Simulation summary

| crystal | symmetry | functional | result |
|---|---|---|---|
| yttrium cobalt titanium nitride Y2CoTi2N5 | C2/m | r2SCAN | density ρ 5.83 g/cm3; energy relative to competing phases 97 meV per atom; atomization energy per atom 6.13 eV per atom; D(EF) 0.16 per eV per atom |
| Cu3GeSi2O9 | Pmma | r²SCAN+U | density ρ 4.37 g/cm3; energy relative to competing phases 29 meV per atom |